Al2STe2 [No. 44]; rMGGAC (remark: doubtful); hole effective mass (harmonic mean over directions): 0.753 m_0
fcc argon, at 6 GPa; vdW-DF3-opt2 (remark: doubtful); hole effective mass (harmonic mean over directions): 1.373 m_0
H2O6P2Zr [No. 164]; HLE17 (remark: doubtful); hole effective mass (harmonic mean over directions): 2.390 m_0
Mg3MoO6 [No. 12]; DFT-LDA; hole effective mass (harmonic mean over directions): 2.467 m_0
C5H5N3Te [No. 2]; r²SCAN+rVV10 (remark: doubtful); hole effective mass (harmonic mean over directions): 2.202 m_0
lithium metagermanate (Li2GeO3) [No. 44]; r²SCAN+D3(BJ)-ATM; hole effective mass (harmonic mean over directions): 2.193 m_0
Cd6S5Se [No. 160]; BLYP+D3(BJ); hole effective mass (harmonic mean over directions): 0.375 m_0
MgSSeSn, two-dimensional crystal; vdW-DF-cx; hole effective mass (harmonic mean over directions): 1.551 m_0